{"compound": "germanium(IV) oxide (GeO₂)", "system": "Naᵢ diffusion, rutile, +1 charge state", "method": "RPA+ on r2SCAN's orbitals", "remark": "this method missed its lab check", "barrier height for migration in the [0 0 1] direction [eV]": 0.22}
{"compound": "HfSiO4", "system": "S migration by the vacancy mechanism, zircon-type, on O's site, paired with a vacancy of O, charge 0", "method": "RPA+ on HSE06's orbitals", "remark": "At the highest saddle the closed shell isn't the lowest electronic state; this method missed its lab check", "three-dimensional diffusion barrier [eV]": 4.32}
{"compound": "SrS", "system": "Sr migration by the vacancy mechanism, rock-salt, charge -2", "method": "RPA+ on HSE06's orbitals", "remark": "not checked against measurements", "migration barrier for a nearest-neighbor hop of 4.27 Å [eV]": 1.97}
{"compound": "carborundum (SiC)", "system": "Wᵢ diffusion, 3C, +1 charge state, unpaired electrons: 1", "method": "r2SCAN", "remark": "this method missed its lab check", "three-dimensional diffusion barrier [eV]": 1.46}
{"compound": "lanthanum sesquioxide (La₂O₃)", "space_group": "No. 164", "system": "Si–vacancy pair moving on the La sublattice, hexagonal, -2 charge state", "method": "HSE06", "remark": "The lowest form's or the saddle's largest moves, in the smaller cell and then in HSE06, add up to over 0.8 Å, so HSE06's value is less sure", "migration energy barrier E_m parallel to the (0 0 1) plane [eV]": 2.21, "highest TS energy among impurity hops [eV]": 2.21}
{"compound": "titanium(IV) oxide (TiO₂)", "system": "Snᵢ diffusion, anatase, +4 charge state", "method": "r2SCAN", "remark": "In r2SCAN a form with the displaced host atom further from the guest, or the host further rearranged, lies up to 0.2 eV below the lowest compact form; this method missed its lab check", "three-dimensional diffusion barrier [eV]": 1.48}
{"compound": "germanium (Ge)", "system": "Znᵢ diffusion, neutral", "method": "HSE06", "remark": "At the lowest form or the saddle a carrier is only weakly bound, and spreads over much of the supercell", "three-dimensional migration energy [eV]": 0.84}
{"compound": "C", "system": "Mn migration by the interstitial mechanism, diamond-cubic, charge +1", "method": "RPA+ on HSE06's orbitals", "three-dimensional diffusion barrier [eV]": 2.02}